Calculated properties

r²SCAN+SOC run on Pd₃AuBi₂Sb₆ (space group R-3, no. 148), substitutional Sn on the Bi site (SnBi), 1 out of 8 (remark: doubtful: it includes the strain energy of another functional's geometry) finished: substitution energy E_sub = -0.18 eV
PBEsol run on Rb3NaW2O8 (space group P-3m1), H substituting for O (2-fold site), 1 in 16 finished: substitution energy E_sub = 5.04 eV
PET-MAD-S 1.6 (machine-learned potential) run on SnGe₁₁ (space group R3, no. 146), substitutional In on the Sn site (InSn), 1 out of 4 finished: substitution energy E_sub = 0.05 eV
HSE06 run on α-Zn₃BPO₇, substitutional Se on the O site (SeO) (site 1 of 9), 1 out of 28 finished: substitution energy E_sub = 3.85 eV